{"formula": "BaCu2S2", "sg": "Pnma", "case": "(001) surface, 15.3 Å film", "xc": "r2SCAN", "theoretical lowest direct band-gap energy E_dir [eV]": 1.039, "expt.": "bulk BaCu2S2 (α, Pnma): band gap = 2.3 eV"}
{"formula": "Mg4Pd2Ag3", "sg": "P-3m1", "xc": "PBEsol", "density of electronic states g(E) within roughly 0.4 eV on either side of the Fermi level [states/eV per atom]": 0.346}
{"formula": "InAl5", "sg": "P4/mmm", "case": "(110) face, 4.2 Å thick", "xc": "PBEsol", "remark": "doubtful", "density of electronic states g(E) within roughly 0.2 eV on either side of the Fermi level [states/eV per atom]": 0.544}
{"formula": "B2 IrAl", "xc": "BLYP", "density of electronic states g(E) within roughly 0.4 eV on either side of the Fermi level [states/eV per atom]": 0.370}
{"formula": "Ga2Te5", "sg": "I4/m", "case": "Co substituting for Te (4-fold site), 1 in 20", "xc": "r2SCAN", "lattice constant a [Å]": 8.068, "c [Å]": 6.914, "mean distance between the dopant and its 4 nearest neighbours [Å]": 2.636, "relative change in volume per atom [%]": -2.088}
{"formula": "magnesium sesquicarbide", "sg": "Pnnm", "case": "In atom occupying a Mg lattice site, 1 out of 16", "xc": "LDA", "remark": "doubtful: it includes the strain energy of another functional's geometry", "energy of substitution [eV]": 2.90}
{"formula": "Ag2Au6Ga2Sb", "sg": "Cm", "xc": "PBEsol+D3(BJ)", "density of electronic states g(E) within roughly 0.4 eV on either side of the Fermi level [states/eV per atom]": 0.301}
{"formula": "Sc3RuRh2Ga3", "sg": "P-62m", "xc": "PBEsol", "remark": "without LO-TO splitting", "ω_max(Γ) [cm⁻¹]": 260}
{"formula": "CuCo2Te4", "sg": "I4_1/amd", "case": "neutral Cu on the Co site, relative to the pure elements, supercell of 28 atoms", "xc": "r2SCAN+rVV10", "energy of formation [eV]": 0.91}
{"formula": "BiGaO3", "sg": "Pcca", "case": "(001) face, 19.8 Å thick", "xc": "PBEsol", "specific surface energy [J/m²]": 1.29}
{"formula": "RuNi4Al5", "sg": "P4/mmm", "case": "(110) face, 8.2 Å thick", "xc": "PBEsol", "electron work function [eV]": 4.83}
{"formula": "PbCd3Se2S2", "sg": "Cm", "xc": "LDA", "E_f [eV per atom]": -0.54}